First-principles data

Si(100)-(2×1), with one OH and one H on each dimer, and every OH on the same side of the row, reaction O-H* + HfCl4 → O-HfCl3* + HCl (first ligand exchange), 1.18 nm² cell / transition-state theory on HSE06-D3(BJ)//r2SCAN+rVV10 (remark: r2SCAN+rVV10 missed its lab check on barriers) / log10 of the rate coefficient in s⁻¹ for crossing the barrier out of the adsorbed state at 100 °C 3.9 / log10 of the rate coefficient in s⁻¹ for crossing the barrier out of the adsorbed state at 200 °C 5.8 / log10 of the rate coefficient in s⁻¹ for crossing the barrier out of the adsorbed state at 300 °C 7.0 / log10 of the rate coefficient in s⁻¹ for crossing the barrier out of the adsorbed state at 400 °C 7.9